formula; space group; theory; result
CuBe2GaSe4; I-42m; GW (G0W0@r²SCAN); "quasiparticle weight at valence top 0.74; quasiparticle weight at conduction bottom 0.80"
tetragonal Al2CuAgSe4; I-42m, no. 121; GW (G0W0@r²SCAN); "quasiparticle weight at valence top 0.74; quasiparticle weight at conduction bottom 0.80"
hexagonal AlMgLa3S7; P6_3, no. 173; GW (G0W0@r²SCAN); "quasiparticle weight at valence top 0.77; quasiparticle weight at conduction bottom 0.78"
tetragonal ZnMg15O16; P4/mmm, no. 123; GW (G0W0@r²SCAN); "quasiparticle weight at valence top 0.80; quasiparticle weight at conduction bottom 0.86; theoretical band gap with spin-orbit coupling 7.42 eV"
rhombohedral Ag6SrF8; R-3, no. 148; GW (G0W0@r²SCAN); "quasiparticle weight at valence top 0.73; quasiparticle weight at conduction bottom 0.80"
hexagonal CuSrAs; P6_3/mmc, no. 194; GW (G0W0@HSE06); "quasiparticle weight at valence top 0.77; quasiparticle weight at conduction bottom 0.78"
Cu2ZnSiSe4; I-4; GW (G0W0@r²SCAN); "quasiparticle weight at valence top 0.72; quasiparticle weight at conduction bottom 0.79"
orthorhombic SnAg2Se2S; Cmc2_1, no. 36; GW (G0W0@HSE06); "quasiparticle weight at valence top 0.76; quasiparticle weight at conduction bottom 0.79"
tetragonal AlHg2CuS4; I-4, no. 82; GW (G0W0@r²SCAN); "quasiparticle weight at valence top 0.68; quasiparticle weight at conduction bottom 0.76"
rhombohedral VCu3SeS3; R3m, no. 160; GW (G0W0@r²SCAN); "quasiparticle weight at valence top 0.71; quasiparticle weight at conduction bottom 0.69"
tetragonal SnZnCuAgTe4; I-4, no. 82; GW (G0W0@HSE06); "quasiparticle weight at valence top 0.73; quasiparticle weight at conduction bottom 0.75"
shandite SnInCo3S2; -; GW (G0W0@HSE06); "quasiparticle weight at valence top 0.74; quasiparticle weight at conduction bottom 0.69"
tetragonal Ga3Ir; P4_2/mnm, no. 136; GW (G0W0@HSE06); "quasiparticle weight at valence top 0.77; quasiparticle weight at conduction bottom 0.76"
triclinic ZrHf7O16; P1, no. 1; GW (G0W0@r²SCAN); "quasiparticle weight at valence top 0.78; quasiparticle weight at conduction bottom 0.82; theoretical band gap with spin-orbit coupling 6.32 eV"
rhombohedral SnCu4P10; R3m, no. 160; GW (G0W0@r²SCAN); "quasiparticle weight at valence top 0.74; quasiparticle weight at conduction bottom 0.78"
orthorhombic SnCu2SeS2; Cmc2_1, no. 36; GW (G0W0@HSE06); "quasiparticle weight at valence top 0.72; quasiparticle weight at conduction bottom 0.77"
Ba2Cu2HfSe5; C2/m; GW (G0W0@HSE06); "quasiparticle weight at valence top 0.77; quasiparticle weight at conduction bottom 0.79"
trigonal Cu2ThP2; P-3m1, no. 164; GW (G0W0@HSE06); "quasiparticle weight at valence top 0.76; quasiparticle weight at conduction bottom 0.78"
orthorhombic CuSi2P3; Imm2, no. 44; GW (G0W0@HSE06); "quasiparticle weight at valence top 0.77; quasiparticle weight at conduction bottom 0.80"
ScAl7N8; Cm; GW (G0W0@r²SCAN); "quasiparticle weight at valence top 0.79; quasiparticle weight at conduction bottom 0.83"
CuInW2O8; C2/c; GW (G0W0@r²SCAN); "quasiparticle weight at valence top 0.56; quasiparticle weight at conduction bottom 0.71"
triclinic LaBN2; P-1, no. 2; GW (G0W0@r²SCAN); "quasiparticle weight at valence top 0.77; quasiparticle weight at conduction bottom 0.80"
ThNBr; P4/nmm; GW (G0W0@r²SCAN); "quasiparticle weight at valence top 0.78; quasiparticle weight at conduction bottom 0.80"
AgIn2AsTe2; I-4m2; GW (G0W0@HSE06); "quasiparticle weight at valence top 0.76; quasiparticle weight at conduction bottom 0.78"